Computed values

We ran RPBE ΔSCF on r2SCAN+rVV10 geometries on a surface Ir atom (bonded to H and 9 Ir, and to Si of the adsorbate; 1.1 Å below the adsorbate-free surface's top heavy atom; one of 2 alike) beside reacted SiH3(NiPr2) (split into C6H14NSi (on Ir and O), 2 × H (on Ir) and OH (with O from the slab, with no bond to the surface)) on p(2×2)-O/Ir(111) (0.25 ML, fcc hollow) (θ = 0.98 nm⁻²) (remark: its lab check passed, but had no case like this; other products may be lower) and found that its core-level Ir 4f7/2 binding energy (from the Fermi level, calibrated to one measured line) is 60.63 eV and its core-level Ir 4f7/2 binding-energy shift (relative to the substrate's own line) is -0.18 eV.